r2SCANh predicts that CaPb7Zr4Ti4O24 in Fmm2 has a magnetic moment of 0.00 μB per atom.
DD-RSH-CAM predicts that ordered Sc0.25Al0.75N in Cm has a calculated band gap of 5.64 eV.
r²SCAN predicts that SrHf15Ti16Al16 in P-3m1 has a density of 7.43 g/cm³, an energy above competing phases of 83 meV/atom, a cohesive energy of 5.06 eV/atom and a states at Fermi level of 0.73 per eV per atom.
r²SCAN predicts that Ta3SnC in Cmcm has a volume of 16.1 Å³ per atom.
r2SCAN+rVV10 gives the (33-2) Ag4HgGe2S7 surface in Cc (remark: perhaps lowered by a distortion) a surface energy of 0.46 J/m².
r²SCAN predicts that MgIn2GeO6 in R3 has a bulk modulus of 165 GPa.
HSE gives Tl2Ti3Sn(PO4)6 in R3 a calculated band gap of 4.18 eV.
r²SCAN predicts that CaYPd8B2 in P6/mmm has a formation energy of -0.61 eV per atom.